Calculated properties

Q: What does r2SCAN ΔSCF on r2SCAN+rVV10 geometries give for a C atom (in a molecule with no bond to the surface; bonded to H, 2 C and Hf; one of 8 alike) of intact adsorbed Hf(MeCp)2Me(OMe) on CH₃-functionalized a-SiO₂ with 4.1 Si-CH₃ sites per nm² (coverage 0.69 per nm²) (remark: its lab check passed, but had no case like this; one small patch, and a learned potential made the glass)?
A: The C 1s BE (vs. E_vac of the adsorbate-free surface, one-point calibration to experiment) is 288.84 eV.

Q: What does HSE06 ΔSCF on r2SCAN+rVV10 geometries give for a C atom (in C2H6HfO2; bonded to 3 H and O; C-O 1.40 Å) of the adsorbed product of the step O-H* + O-Hf(OMe)3* → (O)2Hf(OMe)2* + MeOH (earlier: Hf(OMe)4 monomer binds at O-H and loses OMe as MeOH) on hydroxylated monoclinic HfO2(-111), with 2.3 terminal OH and 2.3 bridging OH per nm² (coverage 0.76 per nm²) (remark: its lab check passed, but had no case like this; the product may have lower forms)?
A: The C 1s BE (vs. E_vac of the adsorbate-free surface, one-point calibration to experiment) is 291.85 eV.

Q: What does RPBE ΔSCF on r2SCAN+rVV10 geometries give for a C atom (in C2H6NSn; bonded to 3 H and N) of reacted Sn(NMe2)4 (split into C2H6NSn (on Si and Ti), 2 × C2H6N (on Ti) and C2H6N (on Si)) on clean C54-TiSi₂(001) (coverage 0.64 per nm²) (remark: its lab check passed, but had no case like this; the thin slab distorts; the surface is metastable, as it has a lower form; other products may be lower; the hole is probably overscreened in this small cell; a charge-transfer final state, so the main line may lie higher)?
A: The C 1s core-level binding energy relative to EF (calibrated against one experimental peak) is 285.99 eV.

Q: What does PBEsol ΔSCF on r2SCAN+rVV10 geometries give for a C atom (in C3H8HfN; bonded to 2 H, N and C) of the adsorbed product of the step O-H* + (O)2Hf(NEtMe)2* → (O)3Hf(NEtMe)* + HNEtMe (earlier: Hf(NEtMe)4 binds at O-H and loses NEtMe as HNEtMe, then the grafted group loses NEtMe as HNEtMe to another O-H) on hydroxylated α-Al₂O₃(0001) slab carrying 15.3 bridging OH groups per square nanometer of surface (coverage 0.73 per nm²) (remark: its lab check passed, but had no case like this; the product may have lower forms)?
A: The C 1s BE (vs. E_vac of the adsorbate-free surface, one-point calibration to experiment) is 289.81 eV.

Task: estimate the r2SCAN ΔSCF on r2SCAN+rVV10 geometries result for a C atom (bonded to 2 H, C and S) of intact adsorbed EtSH on clean (110) surface of molybdenum (coverage 0.89 per nm²) (remark: its lab check passed, but had no case like this; at best metastable, as a reacted form is lower).
Answer: C 1s core-level binding energy relative to EF (calibrated against one experimental peak) 285.17 eV

Q: What does RPBE ΔSCF on r2SCAN+rVV10 geometries give for a C atom (bonded to F, and to 3 Ir of the surface) of intact adsorbed CF on bare Ir(111) (coverage 0.98 per nm²) (remark: its lab check passed, but had no case like this)?
A: The C 1s core-level binding energy relative to EF (calibrated against one experimental peak) is 285.67 eV.

Task: estimate the r2SCAN ΔSCF on r2SCAN+rVV10 geometries result for a C atom (in C4H10Ga; bonded to 2 H, C and Ga) of reacted GaEt3 (split into C4H10Ga (on W) and C2H5 (on W)) on bare W(110) (coverage 0.88 per nm²) (remark: its lab check passed, but had no case like this; other products may be lower).
Answer: C 1s core-level binding energy relative to EF (calibrated against one experimental peak) 283.62 eV

Task: estimate the HSE06 ΔSCF on r2SCAN+rVV10 geometries result for a C atom (in C5H5Mg; bonded to H, 2 C and Mg; one of 5 alike) of the adsorbed product of the step Si-H* + MgCp2 → Si-Mg(C5H5)* + CpH on Si(100)-(2×1), with one H on each dimer atom (coverage 0.85 per nm²) (remark: its lab check passed, but had no case like this; the product may have lower forms).
Answer: C 1s BE (vs. E_vac of the adsorbate-free surface, one-point calibration to experiment) 289.57 eV

Task: estimate the r2SCAN ΔSCF on r2SCAN+rVV10 geometries result for a C atom (in C7H9Ru; bonded to 3 H and C) of the adsorbed product of the step Ru(EtCp)2 → Ru(EtCp)* + EtCp* on Ru(0001)-(2×2) with 0.25 ML of O in hcp sites (coverage 0.99 per nm²) (remark: its lab check passed, but had no case like this; the product may have lower forms).
Answer: C 1s core-level binding energy relative to EF (calibrated against one experimental peak) 284.95 eV

Task: estimate the HSE06 ΔSCF on r2SCAN+rVV10 geometries result for a C atom (in C13H17HfO; bonded to 3 H and O) of the adsorbed product of the step N-H* + Hf(MeCp)2Me(OMe) → N-Hf(MeCp)2(OMe)* + CH4 on β-Si₃N₄ (0001) facet functionalized with NH₂ at 6.0/nm² and NH at 6.0/nm² (coverage 0.67 per nm²) (remark: its lab check passed, but had no case like this; the product may have lower forms).
Answer: C 1s BE (vs. E_vac of the adsorbate-free surface, one-point calibration to experiment) 290.84 eV